Heusler Co2MnGa (Fm-3m) / PBEsol / density of states within about 0.2 eV of the Fermi level 0.555 states/eV per atom / mean Fermi velocity 1.888 10⁵ m/s / spin polarisation near the Fermi level 75.31 % / shear modulus (Hill average) 96.00 GPa / Young's modulus (Hill average) 251.3 GPa / elastic constant C11 278.1 GPa
Cu3Au-type Ag3Au / PBEsol / density of states within about 0.2 eV of the Fermi level 0.261 states/eV per atom / shear modulus (Hill average) 35.68 GPa / Young's modulus (Hill average) 98.23 GPa / elastic constant C11 158.9 GPa / elastic constant C12 119.5 GPa / elastic constant C44 53.10 GPa
monoclinic Cr3Se4 (C2/m), +2% uniaxial strain along [010] / LDA / density of states within about 0.2 eV of the Fermi level 0.419 states/eV per atom / spin polarisation near the Fermi level 52.07 % / largest spin moment on one atom 3.084 μB / energy relative to the unstrained cell 2.400 meV/atom / uniaxial stress, positive in tension 2.098 GPa; vs measured: unstrained Cr3Se4 (C2/m): ordered moment = 3 μB (for Cr, 4.2 K, Cr II site)
TiNb2TaC4 (P2/m), +4.5% [100] uniaxial strain, lateral dimensions fixed / LAK / density of states within about 0.2 eV of the Fermi level 0.340 states/eV per atom
ordered Zr0.5Ti0.5N (P4/mmm) / PBEsol / density of states within about 0.2 eV of the Fermi level 0.406 states/eV per atom / mean Fermi velocity 7.460 10⁵ m/s / energy relative to the C2/m structure 16.03 meV/atom
L10 PtMn / LDA (remark: not the ground state) / density of states within about 0.2 eV of the Fermi level 0.582 states/eV per atom / mean Fermi velocity 4.553 10⁵ m/s / spin polarisation near the Fermi level -17.83 % / largest spin moment on one atom 3.658 μB; vs measured: ordered moment = 4.3 μB (tetragonal, for Mn, 290 K)
RhPtCu6 (P-6m2), (10-10) plane strained biaxially by -1% / PBE / density of states within about 0.2 eV of the Fermi level 0.565 states/eV per atom / energy relative to the unstrained cell 1.421 meV/atom / mean in-plane stress, positive in tension -1.870 GPa
Ni2BiBr (R-3m), at 2 GPa / PBE / density of states within about 0.2 eV of the Fermi level 0.683 states/eV per atom / mean Fermi velocity 3.494 10⁵ m/s
B2 CdAu (Pm-3m) / LDA / density of states within about 0.2 eV of the Fermi level 0.236 states/eV per atom / mean Fermi velocity 15.94 10⁵ m/s
NbWS2Se2, two-dimensional structure, uniaxial strain εxx = -1%, x ∥ shortest lattice vector / PBEsol / density of states within about 0.2 eV of the Fermi level 0.546 states/eV per atom / energy relative to the unstrained cell 1.230 meV/atom / uniaxial stress, positive in tension -1.169 N/m
ReSSe (P-6m2) / PBE+D3(BJ) / density of states within about 0.2 eV of the Fermi level 0.845 states/eV per atom
PdSe (palladium(II) selenide) (P63/mmc) / optB86b-vdW / density of states within about 0.2 eV of the Fermi level 0.466 states/eV per atom / mean Fermi velocity 4.857 10⁵ m/s
NbWS3Te (P3m1), (0001) plane strained biaxially by +1.5% / PBE / density of states within about 0.2 eV of the Fermi level 0.861 states/eV per atom
ordered Ta0.5Nb0.5Co3 (P4/mmm) / PBEsol (remark: doubtful) / density of states within about 0.2 eV of the Fermi level 0.987 states/eV per atom
Ru2Ni (P4/nmm), (100) plane strained biaxially by -2% / r2SCAN / density of states within about 0.2 eV of the Fermi level 1.218 states/eV per atom / energy relative to the unstrained cell 18.83 meV/atom / mean in-plane stress, positive in tension -11.80 GPa
ordered Hf0.5Ti0.5N (Pmmn) / vdW-DF-C09 / density of states within about 0.2 eV of the Fermi level 0.304 states/eV per atom
ordered FeS0.25Te0.75 (Pmm2), (100) plane strained biaxially by -1% / r2SCAN / density of states within about 0.2 eV of the Fermi level 0.659 states/eV per atom / spin polarisation near the Fermi level 17.15 % / largest spin moment on one atom 2.589 μB
CoAg (P-6m2), -3.6% uniaxial strain along [11-20] / PBE / density of states within about 0.2 eV of the Fermi level 1.099 states/eV per atom / mean Fermi velocity 3.043 10⁵ m/s / spin polarisation near the Fermi level -74.03 % / largest spin moment on one atom 1.796 μB
CdFeO2 (P4/mmm), on the lattice of MgCdO2 / RPBE / density of states within about 0.2 eV of the Fermi level 0.974 states/eV per atom / mean Fermi velocity 1.301 10⁵ m/s / spin polarisation near the Fermi level -97.91 % / largest spin moment on one atom 3.726 μB
ordered ZrGe0.75Sn0.25 (P3m1), under biaxial strain of +2.4% in the (0001) plane, other dimensions fixed / PBE / density of states within about 0.2 eV of the Fermi level 0.666 states/eV per atom
Rh (Fm-3m) / rSCAN / density of states within about 0.2 eV of the Fermi level 1.287 states/eV per atom / mean Fermi velocity 6.211 10⁵ m/s
ordered Ta0.5Nb0.5As0.5P0.5 (Imm2), (001) plane strained biaxially by +1.5% / PBEsol (remark: doubtful: the average over energy may be far from the value at the Fermi level itself, and can even change the other way) / density of states within about 0.2 eV of the Fermi level 0.170 states/eV per atom
PdNiSi2 (Pmc21), -1% uniaxial strain along [001] / PBEsol / density of states within about 0.2 eV of the Fermi level 0.270 states/eV per atom / uniaxial stress, positive in tension -2.196 GPa
CuIn2 (Cmmm) / PW91 / density of states within about 0.2 eV of the Fermi level 0.349 states/eV per atom